DFT results

r2SCAN+rVV10 with HSE06 band edges gives monolayer BiOI on Os(0001) (remark: this method failed a lab check: a barrier's change between two contacts, against spectra) an electron barrier height of -0.604 eV.
r2SCAN gives V2CrGa (P4/mmm) (remark: The state that began with all its spins parallel has lost its moments, and lies 36 meV per spin above this order in r2SCAN, which is far less than parallel spins do in the model. So its spins don't follow the model, and none of these values can be relied on) a Curie–Weiss temperature of -409 K.
r2SCAN predicts that CuBeGaSe3 (Cm) has a Cu RMS displacement per axis at 0 K of 0.051 Å, a Be RMS displacement per axis at 0 K of 0.070 Å, a Ga RMS displacement per axis at 0 K of 0.043 Å and a Se RMS displacement per axis at 0 K of 0.041 Å.
r2SCAN gives ordered BeTe0.5Se0.5 (I-42d) (remark: signs depend on the cell's orientation) an electro-optical coefficient r63 of -0.33 pm/V and an electro-optical coefficient r41 of -0.31 pm/V.